Calculated properties

Crystal; Space group; System; Theory; Atomic volume [Å^3/atom]
ordered SnGe1.5Si0.5N4; #8; biaxial ε∥ = +1%, (001) plane; r²SCAN; 10.9